Task: estimate the r²SCAN result for Ti₄VIn₃ [P4/mmm, #123].
Answer: Ti 3d orbital occupancy per atom 2.9, centre of gravity of the occupied Ti 3d states with respect to the Fermi energy -1.34 eV, V 3d orbital occupancy per atom 4.0, centre of gravity of the occupied V 3d states with respect to the Fermi energy -1.17 eV, In 5s orbital occupancy per atom 1.1 and centre of gravity of the occupied In 5s states with respect to the Fermi energy -6.31 eV

Task: estimate the r²SCAN result for LaRhGa₂Si [Imm2, #44].
Answer: Ga 4s orbital occupancy per atom 1.0, centre of gravity of the occupied Ga 4s states with respect to the Fermi energy -7.24 eV, Ga 4p orbital occupancy per atom 2.2, centre of gravity of the occupied Ga 4p states with respect to the Fermi energy -3.57 eV, Si 3p orbital occupancy per atom 2.8 and centre of gravity of the occupied Si 3p states with respect to the Fermi energy -3.46 eV

Q: What does r²SCAN give for HfPdAuZn [F-43m]?
A: The Hf 5d orbital occupancy per atom is 3.2, the centre of gravity of the occupied Hf 5d states with respect to the Fermi energy is -3.05 eV, the Pd 4d orbital occupancy per atom is 9.3, the centre of gravity of the occupied Pd 4d states with respect to the Fermi energy is -3.51 eV, the Au 5d orbital occupancy per atom is 9.5 and the centre of gravity of the occupied Au 5d states with respect to the Fermi energy is -5.61 eV.

Q: What does r²SCAN give for LiCa₂AtO₆ [R-3, #148]?
A: The At 6p orbital occupancy per atom is 1.5, the astatine 6p band centre (filled states only, valence band top at zero) is -5.00 eV, the O 2p orbital occupancy per atom is 5.1 and the oxygen 2p band centre (filled states only, valence band top at zero) is -1.56 eV.

Task: estimate the r²SCAN result for ZrCo₃B [Pm-3m, #221].
Answer: Zr 4d orbital occupancy per atom 3.0, centre of gravity of the occupied Zr 4d states with respect to the Fermi energy -2.98 eV, Co 3d orbital occupancy per atom 7.9, centre of gravity of the occupied Co 3d states with respect to the Fermi energy -2.29 eV, B 2p orbital occupancy per atom 2.8 and centre of gravity of the occupied B 2p states with respect to the Fermi energy -4.75 eV

Q: What does r²SCAN+U give for Tl₄MnPu₃O₁₂ [Im-3m, #229]?
A: The Tl 6s orbital occupancy per atom is 1.8, the thallium 6s band centre (filled states only, valence band top at zero) is -2.63 eV, the Tl 6p orbital occupancy per atom is 0.5, the thallium 6p band centre (filled states only, valence band top at zero) is -3.17 eV, the Mn 3d orbital occupancy per atom is 5.1 and the manganese 3d band centre (filled states only, valence band top at zero) is -3.11 eV.

Task: estimate the r²SCAN+rVV10 result for C₂H₅LiO₂ [Pbca, #61].
Answer: H 1s orbital occupancy per atom 0.7, hydrogen 1s band centre (filled states only, valence band top at zero) -5.05 eV, C 2p orbital occupancy per atom 2.7, carbon 2p band centre (filled states only, valence band top at zero) -5.14 eV, O 2p orbital occupancy per atom 4.9 and oxygen 2p band centre (filled states only, valence band top at zero) -2.83 eV

Task: estimate the r²SCAN result for U₂Tc₃Si₅ [P4/mnc, #128].
Answer: U 6d orbital occupancy per atom 3.0, centre of gravity of the occupied U 6d states with respect to the Fermi energy -3.25 eV, U 5f orbital occupancy per atom 2.9, centre of gravity of the occupied U 5f states with respect to the Fermi energy -0.73 eV, Tc 4d orbital occupancy per atom 6.3 and centre of gravity of the occupied Tc 4d states with respect to the Fermi energy -2.61 eV